Computed values

With r2SCAN, we obtain for Ru<sub>3</sub>LiC (Pm-3m) a bulk modulus of 221 GPa.
Calculations on Sb<sub>6</sub>MoO<sub>12</sub> (R-3) with PBEsol yield a bulk modulus of 35 GPa.
Calculations on Al<sub>7</sub>Ti (Fm-3m) with HSE06 yield a bulk modulus of 98 GPa.
When CO2 (Pa-3) at ambient pressure is measured, the bulk modulus is 6.35 GPa (150 K, adiabatic). Calculations on CO<sub>2</sub> (P4<sub>2</sub>/mnm) (at p = 4 GPa) with LDA yield a bulk modulus of 40 GPa.
Calculations on MnCuBaTe<sub>3</sub> (P2<sub>1</sub>/m) with SevenNet-0 (machine-learned potential) yield a bulk modulus of 29 GPa.
With PBEsol, we obtain for Na<sub>2</sub>CsCl<sub>3</sub> (P-3m1) a bulk modulus of 21 GPa.
With PET-OMat-S (machine-learned potential), we obtain for PdFe<sub>3</sub>Sc<sub>4</sub> (Cmmm) (remark: doubtful: it relaxed to a cell whose proportions differ from the given one's by over 8%) a bulk modulus of 96 GPa.
Calculations on TlInF6 (R-3) (on the lattice of TlGaF6) with r2SCAN yield a bulk modulus of 69 GPa.
With PBEsol, we obtain for Ag<sub>3</sub>Cr (I4/mmm) a bulk modulus of 116 GPa.
Calculations on HfRhIn5 (P4/mmm) with PBEsol yield a bulk modulus of 95 GPa.
Calculations on Sc<sub>2</sub>Ba<sub>2</sub>O<sub>5</sub> (P4/mmm) (at p = 20 GPa) with PET-MAD-S 1.6 (machine-learned potential) yield a bulk modulus of 190 GPa.
Calculations on Sn<sub>2</sub>MgPbSe<sub>4</sub> (Cmmm) with r2SCAN yield a bulk modulus of 56 GPa.